formula & symmetry & case & method & density of states within about 0.4 eV of the Fermi level [states/eV per atom] \\
\hline
Sn4S7Te & P3m1 & Al substituting for Sn (site 4 of 4), 25% Al & r2SCAN+D3(BJ) & 0.282 \\
orthorhombic titanium niobium nitride Ti$_2$NbN$_3$ & Immm & neutral Vac$_{\mathrm{N}}$ defect (site 2 of 2), 30 atoms per supercell & DFT (PBE) & 0.444 \\